Simulation summary

Q: What does r2SCAN+rVV10 give for SiO0.878N0.748 glass (remark: a learned potential made the glass)?
A: The mass density ρ_m is 2.657 g/cm^3, the Young's modulus E is 152 GPa, the average cation coordination number is 3.99, the average bond length d_avg is 1.690 Å and the formation energy is -1.96 eV atom⁻¹.

Q: What does r2SCAN with HSE06's shift give for Sb28Ge12Se60 glass (remark: a learned potential made the glass)?
A: The n at 1550 nm is 3.101.

Task: estimate the r²SCAN result for non-crystalline Ni55Co34Ta11 (remark: a learned potential made the glass).
Answer: mass density ρ_m 10.41 g/cm^3, ⟨CN⟩ 12.2, average bond length d_avg 2.526 Å and formation energy 0.0311 eV atom⁻¹

Task: estimate the r²SCAN result for 57ZnO–23GeO2–20WO3 glass (mol%) (remark: a learned potential made the glass).
Answer: ε(0) 13.0

Q: What does r²SCAN give for Si0.57Al0.27Y0.16O0.63N0.77 glass (remark: a learned potential made the glass)?
A: The ε(0) is 10.4.

Q: What does r2SCAN+rVV10 give for amorphous Si61Mg39 oxynitride with 15% N (remark: a learned potential made the glass)?
A: The mass density ρ_m is 2.751 g/cm^3, the Young's modulus E is 106 GPa, the average cation coordination number is 4.23, the average bond length d_avg is 1.809 Å and the formation energy is -2.67 eV atom⁻¹.

Q: What does HSE06 give for Ge40As18S42 glass (remark: a learned potential made the glass)?
A: The calculated gap without tail states is 1.89 eV.

Q: What does r2SCAN with HSE06's shift give for Sb21Ge15Se35Te29 glass (remark: a learned potential made the glass; this method failed a lab check: Tauc gap, between like materials)?
A: The calculated E_Tauc is 1.13 eV.

Task: estimate the r2SCAN+rVV10 result for 49.3Ta2O5–28.4TiO2–22.4ZrO2 glass (mol%) (remark: a learned potential made the glass).
Answer: mass density ρ_m 6.690 g/cm^3, Young's modulus E 104 GPa, average cation coordination number 5.80, average bond length d_avg 1.986 Å and formation energy -3.15 eV atom⁻¹

Q: What does r2SCAN+rVV10 give for amorphous Si62N38 at 2.360 g/cm³ (remark: a learned potential made the glass)?
A: The Young's modulus E is 146 GPa, the ⟨CN⟩ is 3.53, the average bond length d_avg is 1.993 Å, the formation energy is -0.543 eV atom⁻¹ and the p is -6.8 GPa.

Task: estimate the r2SCAN with HSE06's shift result for 61ZnO–30GeO2–9WO3 glass (mol%) (remark: a learned potential made the glass).
Answer: calculated E_Tauc 3.58 eV and n at 633 nm 1.917

Q: What does a learned potential give for 61MgO–39SiO2 glass (mol%)?
A: The ρ_mass is 2.744 g/cm^3, the total atom concentration is 82.26 atoms/nm³ and the average cation coordination number is 4.519.

Task: estimate the r2SCAN with HSE06's shift result for amorphous Si14Ge8Te42Se36 (remark: a learned potential made the glass; this method failed a lab check: Tauc gap, between like materials).
Answer: calculated E_Tauc 0.957 eV

Task: estimate the r2SCAN with HSE06's shift result for As50Ge11Te39 glass (remark: a learned potential made the glass; this method failed a lab check: Tauc gap, between like materials).
Answer: calculated E_Tauc 0.755 eV

Task: estimate the r²SCAN result for 40.7Nb2O5–22La2O3–37.4HfO2 glass (mol%) (remark: a learned potential made the glass).
Answer: ε(0) 19.6

Task: estimate the HSE06 result for Ge35Ga15S50 glass (remark: a learned potential made the glass).
Answer: calculated gap without tail states 2.19 eV